First-principles data

Formula	Symmetry	Functional	Enthalpy of formation [eV atom⁻¹]	measured
Ge₆S₅Te	C2/m, #12	r²SCAN	-0.11	-
magnesium monoxide	P4₂/mnm, #136	SCAN+rVV10	-2.96	MgO (phase not stated): formation enthalpy = -601.7 kJ/mol, or -3.1181 eV/atom (298 K, macrocrystalline)